{"compound": "orthorhombic WTi5Ge2Si2", "space_group": "Cmmm, no. 65", "system": "(010)-oriented surface, 4.4 Å thick film", "method": "HSE06", "electronic density of states near the Fermi level (within about 0.2 eV) [states/eV per atom]": 0.269}
{"compound": "hexagonal AlNbZrC", "space_group": "P-6m2, no. 187", "system": "(11-20)-oriented surface, 6.3 Å thick film", "method": "LDA", "electronic density of states near the Fermi level (within about 0.2 eV) [states/eV per atom]": 0.645}
{"compound": "YBr3", "system": "neutral Br-on-Y antisite in a sheet, 32-atom cell, Br-rich", "method": "PBEsol", "defect formation energy [eV]": 1.51}
{"compound": "geikielite (MgTiO3)", "space_group": "R-3", "system": "Te substituting for Ti, 1 in 8", "method": "r2SCAN", "substitutional energy [eV]": 8.53}
{"compound": "tetragonal ZnAu4Sr2Si3", "space_group": "P-4m2, no. 115", "system": "neutral antisite Si on the Au sublattice (site 1 of 3), 30-atom cell, chemical potentials of the pure elements", "method": "r2SCAN", "defect formation energy [eV]": 0.82}
{"compound": "hexagonal Mo3Ti3Ge2Si", "space_group": "P-62m, no. 189", "method": "PBEsol", "remark": "without LO-TO splitting", "ω_max(Γ) [cm-1]": 456}
{"compound": "trigonal Sn2Ga3PtCa3", "space_group": "P31m, no. 157", "method": "optB88-vdW", "electronic density of states near the Fermi level (within about 0.4 eV) [states/eV per atom]": 0.384}
{"compound": "Ba5Se4Te", "space_group": "Immm", "system": "(100) surface, 7.0 Å film", "method": "r2SCAN+D3(BJ)-ATM", "theoretical E_gap [eV]": 1.39}
{"compound": "Na3MoCl6", "space_group": "P-31c", "system": "Cr substituting for Mo, 1 in 4", "method": "r2SCAN", "total spin magnetic moment of the cell [Bohr magnetons]": 12, "largest atomic spin magnetic moment [Bohr magnetons]": 2.838}
{"compound": "orthorhombic AlGaNiO4", "space_group": "Imma, no. 74", "system": "neutral O vacancy (next to 1 Al, 1 Ga and 2 Ni), 28-atom cell, chemical potentials of the pure elements", "method": "r2SCAN+rVV10", "remark": "not the ground state", "defect formation energy [eV]": 4.96}
{"compound": "monoclinic Sn3TaS4Se4", "space_group": "Pm, no. 6", "method": "r2SCAN", "remark": "doubtful: it includes the strain energy of another functional's geometry", "heat of formation [eV per atom]": -0.59}
{"compound": "rhombohedral Cu3Ni3S8", "space_group": "R-3m, no. 166", "system": "neutral native Ni interstitial, simulation box of 28 atoms", "method": "HSE06", "electronic density of states near the Fermi level (within about 0.4 eV) [states/eV per atom]": 0.456}
{"compound": "MgAgZn2", "space_group": "I-4m2", "system": "neutral Zn vacancy (site 1 of 2), 32-atom cell", "method": "HSE12", "remark": "doubtful", "electronic density of states near the Fermi level (within about 0.4 eV) [states/eV per atom]": 0.206}
{"compound": "monoclinic In3AgAu6", "space_group": "P21/m, no. 11", "system": "(001)-oriented surface, 10.1 Å thick film", "method": "HSE06", "theoretical E_gap [eV]": 0.00}
{"compound": "orthorhombic Ti3Ge", "space_group": "Cmcm, no. 63", "system": "(100)-oriented surface, 9.0 Å thick film", "method": "WC", "remark": "doubtful: it includes the strain energy of another functional's geometry", "surface formation energy [J/m^2]": 2.41}
{"compound": "rhombohedral NiPtSr2O6", "space_group": "R-3, no. 148", "system": "Pd atom occupying a Ni lattice site, 1/4 substitution", "method": "HSE06", "substitutional energy [eV]": 0.70}
{"compound": "monoclinic In2BP2As", "space_group": "Cm, no. 8", "method": "PBEsol", "electronic density of states near the Fermi level (within about 0.4 eV) [states/eV per atom]": 0.059}
{"compound": "zircon-type scandium vanadate", "system": "Ca atom occupying a vanadium lattice site, 1/8 substitution", "method": "r2SCAN", "remark": "doubtful: the cell isn't fully relaxed", "total spin magnetic moment of the cell [Bohr magnetons]": 3, "largest atomic spin magnetic moment [Bohr magnetons]": 0.822}
{"compound": "CaTi2O4-type iron chromite", "system": "neutral H interstitial, simulation box of 42 atoms", "method": "PBEsol", "maximum host-atom displacement [Å]": 0.308}
{"compound": "tetragonal W4VO12", "space_group": "I4/mmm, no. 139", "system": "neutral O vacancy (2-fold site), simulation box of 34 atoms", "method": "HSE06", "electronic density of states near the Fermi level (within about 0.4 eV) [states/eV per atom]": 0.167, "spin polarization ratio near the Fermi energy [%]": -10.87, "total spin magnetic moment of the cell [Bohr magnetons]": 2.044, "largest atomic spin magnetic moment [Bohr magnetons]": 1.756}
{"compound": "cubic Pb4RbCs3Br12", "space_group": "Im-3m, no. 229", "method": "PET-OMAD-S (machine-learned potential)", "atomic volume [Å³/atom]": 40.5}
{"compound": "orthorhombic B5N4As", "space_group": "Imm2, no. 44", "system": "Ge atom occupying a B lattice site (next to 3 N), 1/25 substitution", "method": "PBEsol", "substitutional energy [eV]": 5.15}
{"compound": "Fe3AlGe", "space_group": "R-3m", "method": "PBEsol", "minimum optical phonon frequency ω_min at the Γ point (imaginary modes negative) [cm-1]": 135.7}
{"compound": "rhombohedral Mo2TaTi2", "space_group": "R-3m, no. 166", "system": "(0001)-oriented surface, 4.6 Å thick film", "method": "HSE06", "workfunction [eV]": 3.63}